Calculated properties

the reaction SiC* → C* + Si* on Rh(111) / harmonic transition-state theory on optB88-vdW//rev-vdW-DF2 (remark: the same calculation in rev-vdW-DF2 missed its lab check on barriers) / lg(k_fwd/s⁻¹) at 200 °C 10.5 / lg(k_fwd/s⁻¹) at 300 °C 10.8 / lg(k_fwd/s⁻¹) at 400 °C 11.1 / log10 kb (s⁻¹ per site, unit coverages) at 300 °C 7.2
the reaction HCHO* → HCO* + H* on Ru(10-15) / harmonic transition-state theory on RPBE//rev-vdW-DF2 / lg(k_fwd/s⁻¹) at 200 °C 11.4 / lg(k_fwd/s⁻¹) at 300 °C 11.7 / lg(k_fwd/s⁻¹) at 400 °C 11.9 / log10 kb (s⁻¹ per site, unit coverages) at 300 °C 9.2 / base-10 logarithm of the reactive sticking coefficient at 300 °C 0.0